Calculated properties

Formula & System & Theory & Remark & Result \\
\hline
clean strained Si(001)-(2×1), ε$_{∥}$ = +1.5% & reaction SiH2Cl2(g) → SiHCl2* + H* (dissociative adsorption) at the two atoms of one dimer (bare Si and bare Si), 2.44 nm² surface cell & r²SCAN+rVV10 & - & Si-Si bond length of the newly formed bond in the product 2.32 Å; length of the newly formed H-Si bond in the product 1.49 Å \\
H-precovered Si(001)-(2×1), reaction site excepted, with one Ge atom in the subsurface directly under the site & reaction SiHCl3(g) → SiHCl2* + Cl* (dissociative adsorption) at the two atoms of one dimer (bare Si and bare Si), 2.36 nm² surface cell & r²SCAN+rVV10 & - & Si-Si bond length of the newly formed bond in the product 2.34 Å; length of the newly formed Cl-Si bond in the product 2.08 Å \\
stepped 4H-SiC(0001) surface with bilayer steps, H-terminated except at the reaction site & reaction SiCl4(g) → SiCl3* + Cl* (dissociative adsorption; SiCl3 goes to the Si atom and Cl to the C atom) at an atom of a step's edge and a top atom bonded to it (bare C and bare Si), 2.62 nm² surface cell & r²SCAN+rVV10 & - & Si-Si bond length of the newly formed bond in the product 2.43 Å; length of the newly formed Cl-C bond in the product 1.83 Å \\
H-passivated Si$_{0.75}$Ge$_{0.25}$(001)-2×1, except at the reaction site & reaction SiH2Cl2(g) → SiH2Cl* + Cl* (dissociative adsorption) at the two atoms of one dimer (bare Si and bare Si), 2.41 nm² surface cell & r²SCAN+rVV10 & one random arrangement of the alloy & Si-Si bond length of the newly formed bond in the product 2.33 Å; length of the newly formed Cl-Si bond in the product 2.09 Å \\